Calculated properties

PET-MAD, on structures that it relaxed and DFT didn't run on AlMo2B2 (110) surface (space group P4/mbm) (remark: on the Mo side of (110), with the saddle 0.23 eV below the gas) finished: dissociative adsorption barrier of gas-phase N2 (MLIP, on MLIP-relaxed structures) = 0.00 eV
PET-MAD (on structures that it relaxed, not DFT) run on RhHfMg2 (001) surface (space group P4/nmm) finished: dissociative adsorption barrier of gas-phase N2 (MLIP, on MLIP-relaxed structures) = 0.61 eV, MLIP activation barrier Ea for dissociation of adsorbed N2 at MLIP-optimized geometries = 0.30 eV
PET-MAD, on structures that it relaxed and DFT didn't run on PbPd2Sc2 (201) surface (space group P4/mbm) (remark: on (201), nearest to Sc) finished: dissociative adsorption barrier of gas-phase N2 (MLIP, on MLIP-relaxed structures) = 1.15 eV, MLIP activation barrier Ea for dissociation of adsorbed N2 at MLIP-optimized geometries = 1.66 eV, N2 dissociation TS energy from a machine-learning potential on structures it optimized = 1.15 eV, machine-learned force field (MLFF) energy of side-by-side N2 dissociation products at MLFF-optimized geometries = 0.29 eV
PET-MAD (on structures that it relaxed, not DFT) run on AlNi2Gd2 (100) surface (space group Immm) finished: dissociative adsorption barrier of gas-phase N2 (MLIP, on MLIP-relaxed structures) = 0.46 eV, MLIP activation barrier Ea for dissociation of adsorbed N2 at MLIP-optimized geometries = 1.28 eV
PET-MAD, on structures that it relaxed and DFT didn't run on IrOsThP2 (001) surface (space group P4/nmm) (remark: on (001), nearest to P) finished: dissociative adsorption barrier of gas-phase N2 (MLIP, on MLIP-relaxed structures) = 2.70 eV, N2 dissociation TS energy from a machine-learning potential on structures it optimized = 2.70 eV, machine-learned force field (MLFF) energy of side-by-side N2 dissociation products at MLFF-optimized geometries = 1.79 eV
PET-MAD, on structures that it relaxed and DFT didn't run on HfOs (space group Pm-3m), (110) surface (remark: on (110), with the saddle 0.77 eV below the gas) finished: dissociative adsorption barrier of gas-phase N2 (MLIP, on MLIP-relaxed structures) = 0.00 eV
PET-MAD (on structures that it relaxed, not DFT) run on ScLaGe (001) surface (space group I4/mmm) finished: dissociative adsorption barrier of gas-phase N2 (MLIP, on MLIP-relaxed structures) = 1.08 eV, MLIP activation barrier Ea for dissociation of adsorbed N2 at MLIP-optimized geometries = 1.83 eV
PET-MAD, on structures that it relaxed and DFT didn't run on SnRhTh (11-21) surface (space group P-62m) (remark: on the RhSn side of (11−21)) finished: dissociative adsorption barrier of gas-phase N2 (MLIP, on MLIP-relaxed structures) = 0.00 eV
PET-MAD, on structures that it relaxed and DFT didn't run on CuNi4Y (10-10) surface (space group P6/mmm) (remark: on the YNi side of (10−10), nearest to Ni) finished: dissociative adsorption barrier of gas-phase N2 (MLIP, on MLIP-relaxed structures) = 0.26 eV, MLIP activation barrier Ea for dissociation of adsorbed N2 at MLIP-optimized geometries = 1.95 eV, N2 dissociation TS energy from a machine-learning potential on structures it optimized = 0.26 eV, machine-learned force field (MLFF) energy of side-by-side N2 dissociation products at MLFF-optimized geometries = 0.22 eV
PET-MAD, on structures that it relaxed and DFT didn't run on GaRhLa (101) surface (space group Pnma) (remark: on (101), nearest to Rh) finished: dissociative adsorption barrier of gas-phase N2 (MLIP, on MLIP-relaxed structures) = 0.16 eV, MLIP activation barrier Ea for dissociation of adsorbed N2 at MLIP-optimized geometries = 1.01 eV, N2 dissociation TS energy from a machine-learning potential on structures it optimized = 0.16 eV, machine-learned force field (MLFF) energy of side-by-side N2 dissociation products at MLFF-optimized geometries = -0.52 eV
PET-MAD (on structures that it relaxed, not DFT) run on hexagonal RuHfP (11-21) surface finished: dissociative adsorption barrier of gas-phase N2 (MLIP, on MLIP-relaxed structures) = 0.00 eV, MLIP activation barrier Ea for dissociation of adsorbed N2 at MLIP-optimized geometries = 0.49 eV
PET-MAD (on structures that it relaxed, not DFT) run on Ru6ZrP4 (20-21) surface (space group P-6m2) finished: dissociative adsorption barrier of gas-phase N2 (MLIP, on MLIP-relaxed structures) = 0.30 eV, MLIP activation barrier Ea for dissociation of adsorbed N2 at MLIP-optimized geometries = 1.33 eV
PET-MAD, on structures that it relaxed and DFT didn't run on PdRuTh2Sb4 (001) surface (space group P-4m2) (remark: on the Th side of (001), nearest to Th) finished: dissociative adsorption barrier of gas-phase N2 (MLIP, on MLIP-relaxed structures) = 1.08 eV, MLIP activation barrier Ea for dissociation of adsorbed N2 at MLIP-optimized geometries = 1.46 eV, N2 dissociation TS energy from a machine-learning potential on structures it optimized = 1.08 eV, machine-learned force field (MLFF) energy of side-by-side N2 dissociation products at MLFF-optimized geometries = -0.70 eV
PET-MAD, on structures that it relaxed and DFT didn't run on CoHfP (012) surface (space group Pnma) (remark: on (012), with the saddle 0.43 eV below the gas) finished: dissociative adsorption barrier of gas-phase N2 (MLIP, on MLIP-relaxed structures) = 0.00 eV
PET-MAD, on structures that it relaxed and DFT didn't run on In3Ag2CuY3 (11-21) surface (space group P-62m) (remark: on the YAg side of (11−21), nearest to Y) finished: dissociative adsorption barrier of gas-phase N2 (MLIP, on MLIP-relaxed structures) = 0.03 eV, MLIP activation barrier Ea for dissociation of adsorbed N2 at MLIP-optimized geometries = 0.87 eV, machine-learned force field (MLFF) energy of side-by-side N2 dissociation products at MLFF-optimized geometries = -1.50 eV
PET-MAD (on structures that it relaxed, not DFT) run on NbRuAs (space group Pnma), (210) surface finished: dissociative adsorption barrier of gas-phase N2 (MLIP, on MLIP-relaxed structures) = 0.84 eV, MLIP activation barrier Ea for dissociation of adsorbed N2 at MLIP-optimized geometries = 1.58 eV